Calculated properties

Task: estimate the r2SCAN with a full core hole result for an O atom (neighbours Ga at 1.84 Å (which has 4 O), Ga at 1.85 Å (4 O), Zn at 2.05 Å (5 O); 3.44 Å from the defect) at an O vacancy (charge 0; the missing O was bonded to 2 In and 1 Ga; nearest metals In at 1.5 Å, In at 2.0 Å, Ga at 2.9 Å, Ga at 3.2 Å and In at 3.2 Å) in InGaZnO4 (amorphous, low density, 5.53 g/cm³) (remark: such values missed their lab check; a learned potential made the glass).
Answer: O K-edge XAS onset shift vs. the same atom in the defect-free structure -0.14 eV and O K-edge XAS centroid shift vs. the same atom in the defect-free structure -0.05 eV